* rhombohedral CaCN2 (R-3m, rhombohedral): r²SCAN electric field gradient Vzz at Ca 2.13 ×10²¹ V/m², electric field gradient asymmetry η at the calcium nucleus 0.00, magnitude of the Ca quadrupole coupling constant 2.10 MHz, maximum calcium nuclear quadrupole resonance (NQR) frequency 0.451 MHz, electric field gradient Vzz at C -4.27 ×10²¹ V/m², electric field gradient asymmetry η at the carbon nucleus 0.00